Simulation summary

GGA-PBEsol gives V<sub>2</sub>Cr<sub>2</sub>Mo (Amm2, #38) a heat of formation of -0.07 eV atom⁻¹.
RPA@r²SCAN gives Ti<sub>2</sub>Pt<sub>3</sub> (C2/m, #12) a heat of formation of -0.93 eV atom⁻¹.